According to r2SCAN, NdMg35B72 (No. 191) has an average volume per atom of 9.7 A^3/atom.

According to r2SCAN+U, cubic spinel CoFe2O4 has a magnetic moment per atom of 1.00 μ_B/atom. In experiments on it, the saturation moment per atom is 0.529 μB (spinel, 0 K).

According to r2SCAN, LiAg3Te2 (No. 14) has a magnetic moment per atom of 0.00 μ_B/atom.

According to r2SCAN, Sn7Ge3O20 (No. 65) has a density ρ of 6.74 g cm⁻³, a ΔE vs. competing phases of 28 meV atom⁻¹ and a cohesive energy of 4.83 eV atom⁻¹.

At the r2SCAN+D4 level, ZrTe5 (No. 63) shows a formation enthalpy of -0.58 eV atom⁻¹.

According to an optimally tuned hybrid (PBE-based, with a spin-orbit correction), RbTlSn2O3 (No. 198) has a calculated Eg,dir − Eg,fund (OT hybrid functional) of 0.04 eV.

At the r2SCAN level, LaPt (No. 63) shows a density ρ of 10.96 g cm⁻³, a ΔE vs. competing phases of -78 meV atom⁻¹, a cohesive energy of 6.08 eV atom⁻¹ and an electronic DOS g(EF) of 0.74 per eV per atom.

According to r2SCAN, MnIr4 (No. 14) has a formation enthalpy of -0.18 eV atom⁻¹.

According to r2SCAN+U+rVV10, Tl2Cu3SnO6 (0001) (No. 164) has an ionisation energy of 5.02 eV.

According to r2SCAN+rVV10, LaAcN2 (No. 33) has an average volume per atom of 23.1 A^3/atom.

At the r2SCAN level, CuV2O6 (Pbcn) shows an average volume per atom of 13.0 A^3/atom.

At the r2SCAN level, Sc4AlN3 (0001) (No. 194) shows a surface formation energy of 1.89 J m-2.

According to r2SCAN+rVV10, Ac2TeS2 (No. 164) has a calculated band gap of 2.59 eV.

At the r2SCAN level, Fe2MnSn (P4/mmm) shows a formation enthalpy of 0.07 eV atom⁻¹.

According to the study of a defect in HSE06 (with r2SCAN's lattice and size correction), H in an interstitial position (H_i) in InAl3Sb4 (No. 121) has a donor ionisation energy EC − ED calculated with HSE06 of 0.86 eV, an EA − E_VBM of the defect (HSE06) of 0.73 eV, a HSE06 energy separation between the deepest defect level and the nearest band edge of 0.73 eV and a H⁺ interstitial formation energy at the valence band edge with respect to gas-phase H2 (HSE06 hybrid functional) of 1.26 eV.

At the r2SCAN level, TiSi2O6 (210) (No. 61) shows an ionisation energy of 7.86 eV.